Calculated properties

Compound & Symmetry & Method & Mean electron mass [electron masses] \\
\hline
CO$_{2}$ & Pa$\bar{3}$, #205 & rVV10 & 0.71 \\